Calculated properties

compound & space group & system & method & remark & defect formation energy [eV] \\
\hline
Ga₂In₅P₄As₃ & Cm & neutral arsenic vacancy (V_As) (site 3 of 3), 42-atom cell, chemical potentials of the pure elements & HSE & doubtful: it includes the strain energy of another functional's geometry & 2.70 \\
GaSc₂YN₄ & R3m & neutral antisite yttrium on the scandium sublattice (Y_Sc) (site 3 of 4), 48-atom cell, chemical potentials of the pure elements & PET-OMAD-S (machine-learned potential) & - & 0.51 \\